An O atom (neighbours Ga at 1.83 Å (which has 3 O), Ga at 1.88 Å (5 O), Ga at 1.98 Å (5 O); 2.91 Å from the defect) at an O vacancy (charge +1; the missing O was bonded to 3 Ga; nearest metals Ga at 1.9 Å, Ga at 2.2 Å, Ga at 2.6 Å, Ga at 2.7 Å and Ga at 2.9 Å) in amorphous-phase Ga<sub>2</sub>O<sub>3</sub> was studied in HSE06 on r2SCAN geometries (remark: not checked against measurements; a learned potential made the glass; this form is never the stable one in HSE06), where its isotropic ¹⁷O hyperfine coupling equals -38.9 MHz, its principal ¹⁷O hyperfine value (smallest in size) equals -25.9 MHz, its principal ¹⁷O hyperfine value (middle in size) equals -26.2 MHz and its principal ¹⁷O hyperfine value (largest in size) equals -64.5 MHz.